Simulation summary

When a C atom (bonded to 3 H and C) of intact adsorbed acetic acid on fluorinated monoclinic HfO2(001), with 7.6 bridging F per nm² (coverage 0.95 per nm²) is calculated with r2SCAN on r2SCAN+rVV10 geometries (remark: one of several forms of this termination; the surface is metastable, as it has a lower form), the initial-state Bader charge of C (no core hole) is 0.04 e, the QTAIM charge of C in the presence of the core hole, including the hole's charge is -1.13 e and the adsorbate's uptake of Bader electrons in response to core ionisation (overstates the charge transfer) is 0.11.

When a C atom (bonded to 3 H and N; C-N 1.49 Å) of intact adsorbed Hf(NEtMe)4 on amorphous SiO2 with 4.1 F per nm² (coverage 0.69 per nm²) is calculated with r2SCAN on r2SCAN+rVV10 geometries (remark: one small patch, and a learned potential made the glass; the surface is metastable, as it has a lower form), the initial-state Bader charge of C (no core hole) is 0.24 e, the QTAIM charge of C in the presence of the core hole, including the hole's charge is -0.82 e and the adsorbate's uptake of Bader electrons in response to core ionisation (overstates the charge transfer) is 0.09.

When a C atom (bonded to H and C, and to 3 Mo of the surface; one of 2 alike) of intact adsorbed C2H2 on bare Mo(110) surface (coverage 0.89 per nm²) is calculated with r2SCAN on r2SCAN+rVV10 geometries, the initial-state Bader charge of C (no core hole) is -0.65 e, the QTAIM charge of C in the presence of the core hole, including the hole's charge is -1.37 e and the adsorbate's uptake of Bader electrons in response to core ionisation (overstates the charge transfer) is 0.91.

We ran r2SCAN on r2SCAN+rVV10 geometries on a C atom (bonded to 3 H and N; C-N 1.46 Å; one of 4 alike) of intact adsorbed Hf(NMe2)4 on hydroxylated wurtzite ZnO(0001), with 5.6 bridging OH per nm² (coverage 0.92 per nm²) (remark: the slab has an unscreened polarization field; a bond of the surface opens) and found that its initial-state Bader charge of C (no core hole) is 0.33 e, its QTAIM charge of C in the presence of the core hole, including the hole's charge is -0.78 e, its adsorbate's uptake of Bader electrons in response to core ionisation (overstates the charge transfer) is 0.15 and its CLS_max − CLS_min for C 1s over like atoms (initial state) is 0.08 eV.